Simulation summary

HSE06@PBE gives stannite silver zinc tin sulfide (+0.75% biaxial strain in the (110) plane) a computed minimum vertical band gap of 1.197 eV.